{"compound": "NiHg4", "space_group": "Im-3m", "system": "r2SCAN structure", "method": "LAK + Boltzmann transport with a constant mean free path", "remark": "not checked against measurements", "transverse orbital magnetoresistance Δρ/ρ (averaged over three axes, with field times mean free path at 100 T nm) [%]": 2.1, "transverse orbital magnetoresistance Δρ/ρ (averaged over three axes, with field times mean free path at 1000 T nm) [%]": 91, "longitudinal orbital magnetoresistance Δρ/ρ (averaged over three axes, with field times mean free path at 100 T nm) [%]": 1.1, "longitudinal orbital magnetoresistance Δρ/ρ (averaged over three axes, with field times mean free path at 1000 T nm) [%]": 19}
{"compound": "Pt3Sb2", "space_group": "Ibam", "system": "r2SCAN structure, axes c < a < b", "method": "LAK + Boltzmann transport with a constant mean free path", "remark": "not checked against measurements", "transverse orbital magnetoresistance Δρ/ρ (averaged over three axes, with field times mean free path at 100 T nm) [%]": 2.2, "transverse orbital magnetoresistance Δρ/ρ (averaged over three axes, with field times mean free path at 1000 T nm) [%]": 65, "longitudinal orbital magnetoresistance Δρ/ρ (averaged over three axes, with field times mean free path at 100 T nm) [%]": 0.89, "longitudinal orbital magnetoresistance Δρ/ρ (averaged over three axes, with field times mean free path at 1000 T nm) [%]": 17}
{"compound": "SrIn4", "space_group": "C2/m", "system": "r2SCAN structure, axes b < c < a", "method": "HSE06 + Boltzmann transport with a constant mean free path", "remark": "not checked against measurements", "transverse orbital magnetoresistance Δρ/ρ (averaged over three axes, with field times mean free path at 100 T nm) [%]": 4.5, "transverse orbital magnetoresistance Δρ/ρ (averaged over three axes, with field times mean free path at 1000 T nm) [%]": 97, "longitudinal orbital magnetoresistance Δρ/ρ (averaged over three axes, with field times mean free path at 100 T nm) [%]": 2.2, "longitudinal orbital magnetoresistance Δρ/ρ (averaged over three axes, with field times mean free path at 1000 T nm) [%]": 37}
{"compound": "Rh2As", "space_group": "Fm-3m", "system": "r2SCAN structure", "method": "PBEsol + Boltzmann transport with a constant mean free path", "remark": "not checked against measurements", "transverse orbital magnetoresistance Δρ/ρ (averaged over three axes, with field times mean free path at 100 T nm) [%]": 0.29, "transverse orbital magnetoresistance Δρ/ρ (averaged over three axes, with field times mean free path at 1000 T nm) [%]": 14, "longitudinal orbital magnetoresistance Δρ/ρ (averaged over three axes, with field times mean free path at 100 T nm) [%]": 0.077, "longitudinal orbital magnetoresistance Δρ/ρ (averaged over three axes, with field times mean free path at 1000 T nm) [%]": 2.0}
{"compound": "LiPt7", "space_group": "Fm-3m", "system": "r2SCAN structure", "method": "LAK + Boltzmann transport with a constant mean free path", "remark": "not checked against measurements", "transverse orbital magnetoresistance Δρ/ρ (averaged over three axes, with field times mean free path at 100 T nm) [%]": 4.4, "transverse orbital magnetoresistance Δρ/ρ (averaged over three axes, with field times mean free path at 1000 T nm) [%]": 66, "longitudinal orbital magnetoresistance Δρ/ρ (averaged over three axes, with field times mean free path at 100 T nm) [%]": 3.2, "longitudinal orbital magnetoresistance Δρ/ρ (averaged over three axes, with field times mean free path at 1000 T nm) [%]": 43}
{"compound": "B11 TiAu", "space_group": "P4/nmm", "system": "r2SCAN structure", "method": "HSE06 + Boltzmann transport with a constant mean free path", "remark": "not checked against measurements", "transverse orbital magnetoresistance Δρ/ρ (averaged over three axes, with field times mean free path at 100 T nm) [%]": 0.26, "transverse orbital magnetoresistance Δρ/ρ (averaged over three axes, with field times mean free path at 1000 T nm) [%]": 14, "longitudinal orbital magnetoresistance Δρ/ρ (averaged over three axes, with field times mean free path at 100 T nm) [%]": 0.072, "longitudinal orbital magnetoresistance Δρ/ρ (averaged over three axes, with field times mean free path at 1000 T nm) [%]": 3.1}
{"compound": "Zr2Ir", "space_group": "I4/mcm", "system": "r2SCAN structure", "method": "LAK + Boltzmann transport with a constant mean free path", "remark": "not checked against measurements; the lattice has imaginary phonons at 295 K in one or more functionals", "transverse orbital magnetoresistance Δρ/ρ (averaged over three axes, with field times mean free path at 100 T nm) [%]": 1.8, "transverse orbital magnetoresistance Δρ/ρ (averaged over three axes, with field times mean free path at 1000 T nm) [%]": 45, "longitudinal orbital magnetoresistance Δρ/ρ (averaged over three axes, with field times mean free path at 100 T nm) [%]": 0.86, "longitudinal orbital magnetoresistance Δρ/ρ (averaged over three axes, with field times mean free path at 1000 T nm) [%]": 14}
{"compound": "L12 LuGa3", "system": "r2SCAN structure", "method": "HSE06 + Boltzmann transport with a constant mean free path", "remark": "not checked against measurements", "transverse orbital magnetoresistance Δρ/ρ (averaged over three axes, with field times mean free path at 100 T nm) [%]": 1.5, "transverse orbital magnetoresistance Δρ/ρ (averaged over three axes, with field times mean free path at 1000 T nm) [%]": 37, "longitudinal orbital magnetoresistance Δρ/ρ (averaged over three axes, with field times mean free path at 100 T nm) [%]": 1.1, "longitudinal orbital magnetoresistance Δρ/ρ (averaged over three axes, with field times mean free path at 1000 T nm) [%]": 23}
{"compound": "Rb5Cd2Tl11", "space_group": "Amm2", "system": "r2SCAN structure, axes a < c < b", "method": "PBEsol + Boltzmann transport with a constant mean free path", "remark": "not checked against measurements", "transverse orbital magnetoresistance Δρ/ρ (averaged over three axes, with field times mean free path at 100 T nm) [%]": 6.7, "transverse orbital magnetoresistance Δρ/ρ (averaged over three axes, with field times mean free path at 1000 T nm) [%]": 150, "longitudinal orbital magnetoresistance Δρ/ρ (averaged over three axes, with field times mean free path at 100 T nm) [%]": 3.6, "longitudinal orbital magnetoresistance Δρ/ρ (averaged over three axes, with field times mean free path at 1000 T nm) [%]": 31}
{"compound": "LaRh2B2C", "space_group": "I4/mmm", "system": "r2SCAN structure", "method": "r2SCAN + SOC + Boltzmann transport with a constant mean free path", "remark": "not checked against measurements", "transverse orbital magnetoresistance Δρ/ρ (averaged over three axes, with field times mean free path at 100 T nm) [%]": 0.83, "transverse orbital magnetoresistance Δρ/ρ (averaged over three axes, with field times mean free path at 1000 T nm) [%]": 27, "longitudinal orbital magnetoresistance Δρ/ρ (averaged over three axes, with field times mean free path at 100 T nm) [%]": 0.17, "longitudinal orbital magnetoresistance Δρ/ρ (averaged over three axes, with field times mean free path at 1000 T nm) [%]": 6.7}
{"compound": "L12 Pt3Ga", "system": "r2SCAN structure", "method": "LAK + Boltzmann transport with a constant mean free path", "remark": "not checked against measurements; the lattice has imaginary phonons at 295 K in one or more functionals", "transverse orbital magnetoresistance Δρ/ρ (averaged over three axes, with field times mean free path at 100 T nm) [%]": 0.80, "transverse orbital magnetoresistance Δρ/ρ (averaged over three axes, with field times mean free path at 1000 T nm) [%]": 33, "longitudinal orbital magnetoresistance Δρ/ρ (averaged over three axes, with field times mean free path at 100 T nm) [%]": 0.65, "longitudinal orbital magnetoresistance Δρ/ρ (averaged over three axes, with field times mean free path at 1000 T nm) [%]": 27}
{"compound": "BaAu", "space_group": "Pnma", "system": "r2SCAN structure, axes b < c < a", "method": "PBEsol + Boltzmann transport with a constant mean free path", "remark": "not checked against measurements", "transverse orbital magnetoresistance Δρ/ρ (averaged over three axes, with field times mean free path at 100 T nm) [%]": 2.4, "transverse orbital magnetoresistance Δρ/ρ (averaged over three axes, with field times mean free path at 1000 T nm) [%]": 79, "longitudinal orbital magnetoresistance Δρ/ρ (averaged over three axes, with field times mean free path at 100 T nm) [%]": 1.4, "longitudinal orbital magnetoresistance Δρ/ρ (averaged over three axes, with field times mean free path at 1000 T nm) [%]": 29}
{"compound": "Lu5Si3", "space_group": "P63/mcm", "system": "r2SCAN structure", "method": "r2SCAN + Boltzmann transport with a constant mean free path", "remark": "not checked against measurements", "transverse orbital magnetoresistance Δρ/ρ (averaged over three axes, with field times mean free path at 100 T nm) [%]": 1.9, "transverse orbital magnetoresistance Δρ/ρ (averaged over three axes, with field times mean free path at 1000 T nm) [%]": 40, "longitudinal orbital magnetoresistance Δρ/ρ (averaged over three axes, with field times mean free path at 100 T nm) [%]": 0.67, "longitudinal orbital magnetoresistance Δρ/ρ (averaged over three axes, with field times mean free path at 1000 T nm) [%]": 12}
{"compound": "LuCuSb2", "space_group": "P4/nmm", "system": "r2SCAN structure", "method": "PBEsol + Boltzmann transport with a constant mean free path", "remark": "not checked against measurements", "transverse orbital magnetoresistance Δρ/ρ (averaged over three axes, with field times mean free path at 100 T nm) [%]": 3.2, "transverse orbital magnetoresistance Δρ/ρ (averaged over three axes, with field times mean free path at 1000 T nm) [%]": 65, "longitudinal orbital magnetoresistance Δρ/ρ (averaged over three axes, with field times mean free path at 100 T nm) [%]": 2.0, "longitudinal orbital magnetoresistance Δρ/ρ (averaged over three axes, with field times mean free path at 1000 T nm) [%]": 31}
{"compound": "SrMgIn3", "space_group": "I-4m2", "system": "r2SCAN structure", "method": "r2SCAN + SOC + Boltzmann transport with a constant mean free path", "remark": "not checked against measurements", "transverse orbital magnetoresistance Δρ/ρ (averaged over three axes, with field times mean free path at 100 T nm) [%]": 1.0, "transverse orbital magnetoresistance Δρ/ρ (averaged over three axes, with field times mean free path at 1000 T nm) [%]": 33, "longitudinal orbital magnetoresistance Δρ/ρ (averaged over three axes, with field times mean free path at 100 T nm) [%]": 0.29, "longitudinal orbital magnetoresistance Δρ/ρ (averaged over three axes, with field times mean free path at 1000 T nm) [%]": 9.1}
{"compound": "SrCu2Si2", "space_group": "I4/mmm", "system": "r2SCAN structure", "method": "r2SCAN + Boltzmann transport with a constant mean free path", "remark": "not checked against measurements", "transverse orbital magnetoresistance Δρ/ρ (averaged over three axes, with field times mean free path at 100 T nm) [%]": 0.47, "transverse orbital magnetoresistance Δρ/ρ (averaged over three axes, with field times mean free path at 1000 T nm) [%]": 19, "longitudinal orbital magnetoresistance Δρ/ρ (averaged over three axes, with field times mean free path at 100 T nm) [%]": 0.18, "longitudinal orbital magnetoresistance Δρ/ρ (averaged over three axes, with field times mean free path at 1000 T nm) [%]": 8.2}
{"compound": "SrCa2In2Ge", "space_group": "Cmcm", "system": "r2SCAN structure, axes a < b < c", "method": "HSE06 + Boltzmann transport with a constant mean free path", "remark": "not checked against measurements", "transverse orbital magnetoresistance Δρ/ρ (averaged over three axes, with field times mean free path at 100 T nm) [%]": 0.60, "transverse orbital magnetoresistance Δρ/ρ (averaged over three axes, with field times mean free path at 1000 T nm) [%]": 29, "longitudinal orbital magnetoresistance Δρ/ρ (averaged over three axes, with field times mean free path at 100 T nm) [%]": 0.36, "longitudinal orbital magnetoresistance Δρ/ρ (averaged over three axes, with field times mean free path at 1000 T nm) [%]": 15}
{"compound": "B2 PdBe", "space_group": "Pm-3m", "system": "r2SCAN structure", "method": "r2SCAN + Boltzmann transport with a constant mean free path", "remark": "not checked against measurements; the lattice has imaginary phonons at 295 K in one or more functionals", "transverse orbital magnetoresistance Δρ/ρ (averaged over three axes, with field times mean free path at 100 T nm) [%]": 0.71, "transverse orbital magnetoresistance Δρ/ρ (averaged over three axes, with field times mean free path at 1000 T nm) [%]": 22, "longitudinal orbital magnetoresistance Δρ/ρ (averaged over three axes, with field times mean free path at 100 T nm) [%]": 0.079, "longitudinal orbital magnetoresistance Δρ/ρ (averaged over three axes, with field times mean free path at 1000 T nm) [%]": 2.3}
{"compound": "B19 AuCd", "system": "r2SCAN structure, axes b < a < c", "method": "PBEsol + Boltzmann transport with a constant mean free path", "remark": "not checked against measurements", "transverse orbital magnetoresistance Δρ/ρ (averaged over three axes, with field times mean free path at 100 T nm) [%]": 1.5, "transverse orbital magnetoresistance Δρ/ρ (averaged over three axes, with field times mean free path at 1000 T nm) [%]": 31, "longitudinal orbital magnetoresistance Δρ/ρ (averaged over three axes, with field times mean free path at 100 T nm) [%]": 0.52, "longitudinal orbital magnetoresistance Δρ/ρ (averaged over three axes, with field times mean free path at 1000 T nm) [%]": 9.3}
{"compound": "MgGa2", "space_group": "P63/mmc", "system": "r2SCAN structure", "method": "r2SCAN + Boltzmann transport with a constant mean free path", "remark": "not checked against measurements", "transverse orbital magnetoresistance Δρ/ρ (averaged over three axes, with field times mean free path at 100 T nm) [%]": 2.1, "transverse orbital magnetoresistance Δρ/ρ (averaged over three axes, with field times mean free path at 1000 T nm) [%]": 59, "longitudinal orbital magnetoresistance Δρ/ρ (averaged over three axes, with field times mean free path at 100 T nm) [%]": 0.64, "longitudinal orbital magnetoresistance Δρ/ρ (averaged over three axes, with field times mean free path at 1000 T nm) [%]": 11}
{"compound": "BaPdSn3", "space_group": "I4mm", "system": "r2SCAN structure", "method": "LAK + Boltzmann transport with a constant mean free path", "remark": "not checked against measurements", "transverse orbital magnetoresistance Δρ/ρ (averaged over three axes, with field times mean free path at 100 T nm) [%]": 2.1, "transverse orbital magnetoresistance Δρ/ρ (averaged over three axes, with field times mean free path at 1000 T nm) [%]": 51, "longitudinal orbital magnetoresistance Δρ/ρ (averaged over three axes, with field times mean free path at 100 T nm) [%]": 1.3, "longitudinal orbital magnetoresistance Δρ/ρ (averaged over three axes, with field times mean free path at 1000 T nm) [%]": 21}
{"compound": "SrCu2As2", "space_group": "I4/mmm", "system": "r2SCAN structure", "method": "r2SCAN + SOC + Boltzmann transport with a constant mean free path", "remark": "not checked against measurements", "transverse orbital magnetoresistance Δρ/ρ (averaged over three axes, with field times mean free path at 100 T nm) [%]": 0.92, "transverse orbital magnetoresistance Δρ/ρ (averaged over three axes, with field times mean free path at 1000 T nm) [%]": 30, "longitudinal orbital magnetoresistance Δρ/ρ (averaged over three axes, with field times mean free path at 100 T nm) [%]": 0.25, "longitudinal orbital magnetoresistance Δρ/ρ (averaged over three axes, with field times mean free path at 1000 T nm) [%]": 7.4}
{"compound": "Heusler Pd2ScAl", "space_group": "Fm-3m", "system": "r2SCAN structure", "method": "r2SCAN + Boltzmann transport with a constant mean free path", "remark": "not checked against measurements; the lattice has imaginary phonons at 295 K in one or more functionals", "transverse orbital magnetoresistance Δρ/ρ (averaged over three axes, with field times mean free path at 100 T nm) [%]": 0.88, "transverse orbital magnetoresistance Δρ/ρ (averaged over three axes, with field times mean free path at 1000 T nm) [%]": 26, "longitudinal orbital magnetoresistance Δρ/ρ (averaged over three axes, with field times mean free path at 100 T nm) [%]": 0.26, "longitudinal orbital magnetoresistance Δρ/ρ (averaged over three axes, with field times mean free path at 1000 T nm) [%]": 6.9}
{"compound": "2H-CaGe2", "system": "r2SCAN structure", "method": "HSE06 + Boltzmann transport with a constant mean free path", "remark": "not checked against measurements", "transverse orbital magnetoresistance Δρ/ρ (averaged over three axes, with field times mean free path at 100 T nm) [%]": 2.2, "transverse orbital magnetoresistance Δρ/ρ (averaged over three axes, with field times mean free path at 1000 T nm) [%]": 120, "longitudinal orbital magnetoresistance Δρ/ρ (averaged over three axes, with field times mean free path at 100 T nm) [%]": 0.53, "longitudinal orbital magnetoresistance Δρ/ρ (averaged over three axes, with field times mean free path at 1000 T nm) [%]": 11}